Calculated properties

formula	symmetry	theory	bulk modulus [GPa]
orthorhombic ordered Mo0.5W0.5Au4	Cmmm, #65	PET-MAD-S 1.6 (machine-learned potential)	130
TaV2W3	Amm2	PET-OMAD-S (machine-learned potential)	229
monoclinic LiAs3O8	C2/m, #12	SevenNet-0 (machine-learned potential)	44
tetragonal AlHg2AgTe4	I-42m, #121	DFT-PBEsol	46